DFT results

1. dissociation of adsorbed AlCl₂I into adsorbed AlCl₂ and I on the Al/Ir-terminated IrAl(110) surface: r2SCAN+rVV10//rev-vdW-DF2 (remark: this method puts whole depositions too far uphill) reaction energy (each species adsorbed separately) -0.25 eV
2. CH₃OH* ⟶ CH₃O* + H* at the Si-terminated (011) facet of PtSi (lattice constants b < a < c): rev-vdW-DF2 (remark: not checked against measurements) reaction energy (each species adsorbed separately) -1.47 eV
3. bromine-passivated Ge(100)-2×1 surface with one bromine atom on each dimer atom, etch step (*Ge)GeBr3 → *GeBr + GeBr2(g) (GeBr2 leaving; once the site has reacted with 2 Br2), 1.28 nm² surface cell: RPBE//r2SCAN+rVV10 (remark: r2SCAN+rVV10 missed its lab check on desorption; includes the strain of a crowded layer; may include the relief of strain in an etched pit; other bonds change too) reaction energy (to the separated products) -2.07 eV, desorption energy of the gaseous product -0.46 eV
4. Br atom transfer from adsorbed TiBr₄ to the Si-terminated C54-TiSi₂(111) surface, leaving TiBr₃*: r2SCAN+rVV10//rev-vdW-DF2 (remark: this method puts whole depositions too far uphill) reaction energy (each species adsorbed separately) -0.18 eV